Computed values

Q: What does RPBE ΔSCF on r2SCAN+rVV10 geometries give for a surface Mo atom (bonded to 2 O, H and 10 Mo, and to C of the adsorbate; 1.1 Å below the adsorbate-free surface's top heavy atom) beside intact adsorbed MgCp2 on Mo(110) surface with a 1/2 ML (2×1) oxygen overlayer in threefold sites (adsorbate coverage of 0.89 per nm²) (remark: its lab check passed, but had no case like this; partly dissociated, with a bond stretched by over 18%)?
A: The E_B(Mo 3d5/2) (E_F = 0, calibrated to one experimental line) is 228.33 eV and the E_B(Mo 3d5/2) − E_B(substrate Mo 3d5/2) is 0.43 eV.